compound & space group & theory & shear modulus μ [GPa] & Young's modulus [GPa] \\
\hline
Ca$_2$LaMg$_2$Ge$_2$O$_8$(AsO$_4$) & Ibca, orthorhombic & DFT (r2SCAN) & 69 & 176 \\
SnGeO$_3$ & R$\bar{3}$, rhombohedral & DFT (r2SCAN) & 27 & 64 \\
Ga$_{10}$SbP$_9$ & Cm, monoclinic & r2SCAN+rVV10 & 54 & 133 \\
AgCu$_3$O$_4$ & Pmmm, orthorhombic & DFT (r2SCAN) & 19 & 54 \\
Sc$_5$Te$_6$ & C2/m, monoclinic & r2SCAN+rVV10 & 37 & 91 \\
ScMoCo$_2$SiAs & Pmn2$_1$, orthorhombic & r2SCAN+rVV10 & 110 & 277 \\
Ba$_7$LaO$_8$ & Fm$\bar{3}$m, cubic & r2SCAN+rVV10 & 41 & 106 \\
SrMnTeO6 & P312 & DFT (r2SCAN) & 54 & 138 \\
Y$_2$W$_3$O$_{12}$ & C2/c, monoclinic & r2SCAN+U & 39 & 100 \\
KZr3C2S2 & R-3m & DFT (r2SCAN) & 81 & 197 \\
Ru$_3$Ga$_2$As$_5$ & I$\bar{4}$3m, cubic & r2SCAN+rVV10 & 102 & 253 \\
Sc$_3$Zr$_6$Ga$_2$Ge$_6$Te & Pmmn, orthorhombic & r2SCAN+rVV10 & 64 & 158 \\
GaGeS$_2$ & P$\bar{3}$m1, trigonal & r2SCAN+D4 & 22 & 54 \\
MgCr2Pt9 & P4/mmm & DFT (r2SCAN) & 92 & 243 \\
AgMgZnAlTe$_4$ & I$\bar{4}$, tetragonal & DFT (r2SCAN) & 18 & 47 \\
Ni$_6$Zn$_3$Al$_2$Ge$_3$ & Ia$\bar{3}$, cubic & DFT (r2SCAN) & 72 & 187 \\